DFT results

Compound  Theory  Remark  Shortest bond from adsorbate Rh to surface Rh [angstrom]  Nearest-neighbour C_ads–Rh_surf distance [angstrom]  Nearest-neighbour O_ads–Rh_surf distance [angstrom]  Largest C-C bond length inside the adsorbate [angstrom]  Length of the Rh–H bond in the adsorbed state [angstrom]  Length of the C–H bond in the adsorbed state [angstrom]
RhOCp adsorbed on Rh(100)  rev-vdW-DF2  a bond is so stretched that an adsorbate may be little more than its pieces  2.58  2.10  1.89  1.49  1.95  1.15